Computed values

TiB (space group Pnma, no. 62), gallium replacing boron (Ga_B), 25% Ga | DFT-r2SCAN | a-axis lattice constant 6.404 Å | cell length b 3.152 Å | c 4.740 Å | doped-site bond distance d_avg, averaged over the 2 nearest neighbours 2.133 Å | change in cell volume per atom 12.93 %
FeSi (space group Pm3̄m, no. 221), arsenic replacing silicon (As_Si), 1 in 16 | AM05 (remark: doubtful: it includes the strain energy of another functional's geometry) | ΔE_sub 2.2 eV
CoTeS (space group P3m1, no. 156), two-dimensional (2D) nanosheet, 1 layer | r²SCAN+rVV10 (remark: doubtful) | work function Φ 4.6 eV
HfPd₅In₄ (space group P4/mmm, no. 123), (101) face, 9.7 Å film | DFT-PBEsol | specific surface energy 1.5 J/m2
Ti4AlSiC2 (space group P-6m2), (11-20) surface, 4.5 Å film | DFT-HSE06 | DOS within ~0.2 eV of EF 0.364 states/eV per atom
Sn4Si4CGe7 (space group Pm), neutral Ge vacancy (site 2 of 7), 32-atom cell | DFT-HSE06 | DOS within ~0.4 eV of EF 0.210 states/eV per atom
Tl₄PbTe₃ (space group I4/mcm, no. 140), antimony replacing tellurium (Sb_Te) (10-fold site), 16.7% Sb | TM (remark: doubtful) | total spin magnetic moment of the cell 0.366 Bohr magnetons | maximum local spin moment 0.067 Bohr magnetons
YV₆Sn₆ (space group P6/mmm, no. 191), gallium replacing tin (Ga_Sn) (6-fold site), 1 in 18 | r²SCAN+SOC | ΔE_sub -0.1 eV
Pt3ZnPbSb (space group Amm2) | DFT-r2SCAN | formation energy -0.4 eV atom⁻¹
FrMnBr₃ (space group P6₃/mmc, no. 194), tellurium replacing bromine (Te_Br), 1 in 18 | MS0 (remark: not the ground state) | calculated largest gap near EF 1.300 eV | calculated E_LUMO − E_HOMO 0.372 eV
Ba₂CuO₂F₂ (space group I4/mmm, no. 139), neutral barium vacancy defect (Vac_Ba), 35-atom cell | DFT-PBEsol | DOS within ~0.4 eV of EF 0.359 states/eV per atom
Sr5Ca2 (space group C2/m) | DFT-r2SCAN | formation energy 0.0 eV atom⁻¹